DFT results

Task: estimate the r2SCAN result for rhombohedral ordered Ge0.5Si3.5C [R3m] (external pressure of 2 GPa).
Answer: change in volume -1.767 %

Task: estimate the r2SCAN+D3(BJ) result for trigonal SnPtS4 [P-3m1] (external pressure of 0.5 GPa).
Answer: change in volume -1.657 %

Task: estimate the r2SCAN result for tetragonal InScCu2O2Te2 [P4mm] (external pressure of 10 GPa).
Answer: change in volume -10.88 %

Q: What does r2SCAN give for trigonal SiS2 [P3221] (external pressure of 4.5 GPa)?
A: The change in volume is -9.284 %.

Task: estimate the HSE06+D3 result for trigonal ordered In0.5Ga0.5Se [P3m1] (external pressure of 0.5 GPa).
Answer: change in volume -2.301 %

Task: estimate the r2SCAN result for tetragonal SrCaSb [I4/mmm] (external pressure of 2 GPa).
Answer: change in volume -5.022 %

Task: estimate the r2SCAN result for trigonal LaMgNi2Ga2 [P-3m1] (external pressure of 6 GPa).
Answer: change in volume -5.819 %

Q: What does r2SCAN+D3(BJ) give for rhombohedral ZrTe2 [R-3m] (external pressure of 1.5 GPa)?
A: The change in volume is -5.095 %.

Q: What does r2SCAN give for tetragonal Ga2AlNAs2 [I-4m2] (external pressure of 10 GPa)?
A: The change in volume is -8.270 %.

Task: estimate the r2SCAN result for rhombohedral BAl3Sb4 [R3m] (external pressure of 1.5 GPa).
Answer: change in volume -2.347 %

Q: What does r2SCAN give for V2CGe MAX phase (external pressure of 9 GPa)?
A: The change in volume is -4.068 %.

Q: What does r2SCAN give for tetragonal GaAl2P2Sb [I-4m2] (external pressure of 1 GPa)?
A: The change in volume is -1.281 %.